Simulation summary

When Sr on Hf's site next to Sr on Hf's site in HfZrO4 [Pc] (polar orthorhombic phase, Hf and Zr in alternate (001) planes, charge -1, spin 1/2, about C1 symmetry, nucleus: Sr with 8 O at 2.34 to 3.08 Å, part of the defect, 3.51 Å from the atom with the most spin) is calculated with HSE06 (remark: this charge is never the stable one; the isotropic part lacks core polarization), the isotropic ⁸⁷Sr hyperfine coupling a is -0.12 MHz and the axial ⁸⁷Sr hyperfine coupling b (A∥ = a + 2b) is -0.07 MHz.